| compound | case | functional | remark | desorption energy of the etch product [eV] |
|---|---|---|---|---|
| HfF4(100) | reaction Hf(SCH3)2* + 2 F* → Hf vacancy + HfF2(SCH3)2(g) at a top Hf atom (originally bonded to 6 F), 1.52 nm² cell | rev-vdW-DF2//r²SCAN+rVV10 | not checked against measurements; a state may be metastable | 3.16 |
| NiCl2(10-14) | reaction Ni(CH3COO)* + Cl* → Ni vacancy + NiCl(CH3COO)(g) at a top Ni atom (originally bonded to 5 Cl), 1.44 nm² cell | ωB97M-V//r²SCAN+rVV10 | not checked against measurements | 3.35 |
| fivefold site of ScF3(100) | reaction ScCl* + 2 F* → Sc vacancy + ScF2Cl(g) at a top Sc atom (originally bonded to 5 F), periodic surface cell, 1.62 nm² in area | ωB97M-V//r²SCAN+rVV10 | not checked against measurements; the vacancy's form may be peculiar to r2SCAN+rVV10 | 5.57 |
| ZnF2(110) | reaction Zn(hfac)2* → Zn vacancy + Zn(hfac)2(g) at a top Zn atom (originally bonded to 5 F), 1.65 nm² cell | r²SCAN+rVV10 | not checked against measurements; a state may be metastable; a structure isn't fully relaxed | 2.84 |